DFT results

Crystal; Space group; Case; Functional; Remark; Result; measured
GaHfCo2; P4/mmm; -1.5% biaxial strain parallel to (001); BLYP; -; theoretical band gap 0.00 eV; -
HfMnSb2; P-3m1; -; WC; -; magnetization M 0.97 Bohr magnetons per atom; -
AgPdC2; R-3m; -; PBEsol+DMFT; -; theoretical band gap 0.00 eV; -
ordered AlP0.5Sb0.5; P-4m2; -; r2SCAN; -; theoretical band gap 0.93 eV; -
ordered Ge0.7Si0.3; Imm2; -; LDA; -; directionally averaged hole effective mass (harmonic mean) 0.131 m0; -
NbAlPb2O6; Fm-3m; -; SevenNet-l3i5 (machine-learned potential); -; ΔEf -2.09 eV per atom; -
BAl3N3Sb; P3m1; -; rVV10; -; volume 14.0 Å3/atom; -
NbLuS4; I41/a; -; TM; -; volume 21.8 Å3/atom; -
Al5P4Sb; I-4; -4.5% biaxial strain in the (001) plane; r2SCAN; without LO-TO splitting; highest phonon wavenumber at q = 0 (without LO–TO splitting) 460 cm-1; -
ordered Ga0.8Al0.2P0.8As0.2; Imm2; -; PBEsol; -; volume 20.7 Å3/atom; -
AlGa2NP2; Imm2; -; r2SCAN; -; volume 16.7 Å3/atom; -
Al5GaN5P; P3m1; -; vdW-DF-cx; -; average DOS within approximately ±0.4 eV of the Fermi level 0.085 states/eV per atom; -
Mg2BaAs2O8; R-3; external pressure of 3 GPa; r2SCAN; -; theoretical band gap 4.57 eV; -
HfMo; Cmm2; -; r2SCAN; -; volume 18.5 Å3/atom; -
3C-SiC; F-43m; +1.5% biaxial strain in the (110) plane; PBEsol; -; lowest zone-centre optic mode frequency (negative when imaginary) 751.6 cm-1; -
CuLaBaSe4; I4mm; -; r²SCAN+D4; -; ΔEf -1.56 eV per atom; -
silicon-III; -; external pressure of 2 GPa; LDA; without LO-TO splitting; highest phonon wavenumber at q = 0 (without LO–TO splitting) 478 cm-1; Si (diamond, Fd-3m) at ambient pressure: highest zone-centre phonon 520.2 cm⁻¹ (single crystal, 298 K, Raman scattering)
AlGaScN3; P3m1; (0001) in-plane biaxial strain of +1.5%, no out-of-plane cell relaxation; PBEsol; -; "ΔE vs. the undeformed cell 7.406 meV atom⁻¹; mean in-plane normal stress in the tension-positive convention 8.427 GPa"; -
SrCuSeF; P4/nmm; -2% uniaxial strain along [110]; PBEsol; without LO-TO splitting; highest phonon wavenumber at q = 0 (without LO–TO splitting) 315 cm-1; -
yttrium scandate (YScO3); P21/m; -; PBEsol; -; lowest zone-centre optic mode frequency (negative when imaginary) 134.8 cm-1; -
SnMo3S7Te; P3m1; +1% uniaxial strain parallel to [1-100]; HSE06+D3(BJ); -; "average DOS within approximately ±0.4 eV of the Fermi level 0.057 states/eV per atom; ΔE vs. the undeformed cell 1.148 meV atom⁻¹; applied uniaxial stress (σ > 0 for tension) 1.995 GPa"; -
Ag2Cs3Br; P4/mmm; keeping the Cs3Ag2I lattice; r2SCAN; without LO-TO splitting; highest phonon wavenumber at q = 0 (without LO–TO splitting) 72 cm-1; -
V3CN2; Amm2; -; TM; doubtful: it includes the strain energy of another functional's geometry; ΔEf -0.75 eV per atom; -
AgZr2Mg2; I4/mmm; -; r2SCAN; -; ΔEf -0.10 eV per atom; -
CsYHgF6; P312; +1% uniaxial strain along [0001]; PBEsol; -; "lowest zone-centre optic mode frequency (negative when imaginary) 50.82 cm-1; direction-averaged optical dielectric constant 2.198; long-wavelength refractive index n∞ averaged over polarisation directions 1.483; linear birefringence (e-ray index minus o-ray index) -0.083"; -
AuCo4Lu; F-43m; -; optB86b-vdW+SOC; doubtful; average DOS within approximately ±0.2 eV of the Fermi level 1.384 states/eV per atom; -
hafnium germanate (HfGeO4); Pmn21; -; PET-OMat-S (machine-learned potential); -; bulk modulus 207 GPa; HfGeO4 (I41/a): bulk modulus 242 GPa
In4GaPd; P4/mmm; -; PBEsol; without LO-TO splitting; highest phonon wavenumber at q = 0 (without LO–TO splitting) 165 cm-1; -
MgScCu2; Fm-3m; +1% biaxial strain in the (111) plane; WC; -; "average DOS within approximately ±0.2 eV of the Fermi level 0.705 states/eV per atom; Fermi velocity averaged over the Fermi surface 4.831 10⁵ m/s"; -
InBaGe; C2/m; -; r2SCAN; -; ΔEf -0.63 eV per atom; -
In5N4As; Imm2; -; SG4; -; average DOS within approximately ±0.2 eV of the Fermi level 0.101 states/eV per atom; -
Ti3Ta4; P6/mmm; -; MS1; -; volume 17.5 Å3/atom; -